With scalar-relativistic ωB97M-V, we obtain for a two-atom system of uncharged P and Ir in free space (head-on impact, CM-frame energies, lowest electronic state obtained) (remark: not checked against measurements) a classical turning point at 1000 eV of 0.580 Å and a classical turning point at 3000 eV of 0.4082 Å.
With RPBE on rescaled r2SCAN geometries, we obtain for a freestanding 1.65-nm-diameter nanowire oriented along the [100] direction of tungsten silicide (#139) (wire stoichiometry W17Si34, 51 atoms in the 1D unit cell) (remark: functionals differ widely on its moments) a maximum atomic magnetic moment of 0.09 Bohr magnetons, a minimum atomic magnetic moment m_min (negative when opposite to the largest moment) of 0.00 Bohr magnetons and a signed sum of atomic magnetic moments in the 51-atom cell of 0.20 Bohr magnetons.
With HSE06 + transition-state theory with a kT/h prefactor, we obtain for DB_As (back bonds to two Ga) near the interface between Al2O3 and (001)-oriented GaAs with As termination (0.7 Å into the GaAs from interface 1, the upper As-terminated (001) face of GaAs against Al2O3, total charge 0, reaction: among the atoms of As• + HF, a step that breaks As-As, O-Al and F-H and forms As-H, As-As and Al-F) (remark: one path at one site in one model; a more direct path may be much lower; an end point may not be fully relaxed; may include a change elsewhere in the stack; not checked against measurements) a common logarithm of the forward rate coefficient in s⁻¹, with zero-point correction, at 125 °C of 9.3 and a common logarithm of the forward rate coefficient in s⁻¹, with zero-point correction, at 400 °C of 11.0.
With scalar-relativistic r2SCAN, we obtain for an isolated pair of neutral Si and As atoms (lowest electronic state found) an energy of the HOMO with the atoms 1.8 Å apart of -6.60 eV and an energy of the HOMO with the atoms 2 Å apart of -6.20 eV.
Calculations on the gas-phase dissociative ionization e⁻ + SnHI2 → SnI2⁺ (rearranged) + H + 2 e⁻ with CCSD(T)//ωB97X-D3(BJ) (remark: not checked against measurements) yield a 0 K thermochemical threshold energy of 9.95 eV.
Calculations on the ligand transfer F* + SiCl4 → Cl* + SiFCl3, which hands Cl to a top Al atom (originally bonded to 4 F and 2 O) on amorphous AlOF (1.39 nm² cell) with RPBE//r2SCAN+rVV10 (remark: not checked against measurements; one site of one small amorphous model; the starting site has a lower form) yield a ΔE_ads before reaction (negative if bound) of 0.33 eV, a reaction energy from the separated reactants to the separated products of -0.03 eV, a ΔE_rxn (separated reactants → adsorbed products, before desorption) of 0.18 eV and an E_des of the gaseous product of -0.21 eV.
With B2GP-PLYP-D3(BJ)//ωB97X-D3(BJ), we obtain for gaseous Hacac (name: acetylacetone (enol)) (remark: more diffuse functions might bind the anion more; the ion is at best metastable; a dipole-bound anion wouldn't show in this basis) an adiabatic electron affinity of -0.22 eV.
Calculations on MoF6 adsorbed on a full inhibitor layer of butylphosphonic acid (bound by BuPO3H2 → PC4H10O3* + ½ H2; 5.6 per nm²) on bare TiN(100) (1.78 nm² cell, gas at 10 Pa) with transition-state theory on optB88-vdW//r2SCAN+rVV10 (remark: not checked against measurements; the adsorbed precursor is ionized, so this holds only at about one per cell; with estimated vibrations) yield a lg θ_eq for molecular adsorption at 400 °C, with no reactions considered of -3.6.
Calculations on an O(C) center in diamond (carbon) with HSE yield a luminescence band width at 300 K for capture of an electron by the defect with charge +1 of 0.54 eV.
With PBE0-D3(BJ)//ωB97X-D3(BJ), we obtain for the gas-phase electron–GeCl2Br collision process yielding the GeClBr⁺ fragment ion, a neutral Cl atom and 2 free electrons (remark: not checked against measurements) a 0 K thermochemical threshold energy of 11.85 eV.
With r2SCAN ΔSCF on HSE06 geometries, we obtain for an O atom (bonded to 2 Si at 1.59 to 1.63 Å with an angle of 158°; 2.9 Å from the defect's centre; 1.8 Å into the amorphous SiO2 from the interface) at an O vacancy with added Cl (charge +1; 0.6 Å into the amorphous InGaZnO4 from the interface) in a stack of amorphous SiO2 on amorphous InGaZnO4 (remark: atoms' shifts narrowly missed their lab check; one small model of the interface; includes a wider rearrangement of the stack) an O 1s CLS vs. the same atom with the defect absent of 0.53 eV.
With r2SCAN+rVV10, we obtain for the reaction Al-N + HCl → Al-Cl + H-N of one molecule with one Al-N bond in amorphous-phase AlN (for a single typical 1.92 Å bond, target Al 4-fold coordinated by N, leaving N 4-fold by Al at 102°, 106° and 124° to the bond) (remark: this method missed its lab check on reaction energies; a learned potential made the glass; other bonds change too; the search is unsure in glasses with a metal; the molecule falls apart with no barrier) an energy change on reaction, starting from the free gas and the gas-free glass (negative when favoured) of 2.29 eV.
With r2SCAN+rVV10, we obtain for the reaction O-H* + SiH2I2 → O-SiHI2* + H2 on amorphous SiO2 surface bearing 4.1 OH groups per nm² (in-plane cell area 1.45 nm²) (remark: not checked against measurements; one patch of a glass that a learned potential made; the slab has a lower form) a reaction energy before product desorption, relative to the separated reactants of -1.06 eV, a reaction energy from the separated reactants to the separated products of -1.03 eV and a by-product desorption energy of 0.04 eV.
Calculations on Ni_6 cluster on the clean NiAl(110) surface (most stable configuration found, no reaction with the surface) with RPBE (remark: the same calculation in r2SCAN+rVV10 missed its lab check) yield a cluster binding energy per atom vs. separated adatoms on the surface (positive = bound) of 0.34 eV, a binding energy of one atom to the rest of the adsorbed cluster, relative to an isolated adatom (positive if bound) of 0.56 eV, an excess energy per atom relative to the bulk metal of 0.56 eV, an average energy per atom needed to remove all atoms of the cluster from the surface to vacuum as free atoms of 3.58 eV and an E_frag (3 + 3 atoms, fragments adsorbed) of 1.03 eV.
With r2SCAN ΔSCF on r2SCAN+rVV10 geometries, we obtain for a Si atom (bonded to 2 C and 2 N, and to O of the surface) of intact adsorbed SiMe2(NMe2)2 on O-covered Mo(110) (0.50 ML, threefold sites, 2×1) (adsorbate coverage of 0.89 per nm²) (remark: not checked against measurements) a core-level Si 2p3/2 binding-energy shift (relative to Si bonded to 2 N and 2 C in gaseous SiMe2(NMe2)2, after adding the adsorbate-free surface's work function) of 0.48 eV, an initial-state part of the Si 2p3/2 shift (relative to Si bonded to 2 N and 2 C in gaseous SiMe2(NMe2)2, after adding the adsorbate-free surface's work function) of 2.47 eV and a final-state (screening) part of the Si 2p3/2 shift (relative to Si bonded to 2 N and 2 C in gaseous SiMe2(NMe2)2, after adding the adsorbate-free surface's work function) of -1.99 eV.
With r2SCAN+rVV10, we obtain for 3L-WS2 in the AbA-BcB-AbA configuration (anion positions in capital letters, lowest atomic plane first) (remark: not checked against measurements) a wavefunction weight on layer 2 from the bottom at the conduction band edge E_c of 0.00 % and a wavefunction weight on layer 3 from the bottom at the conduction band edge E_c of 50 %.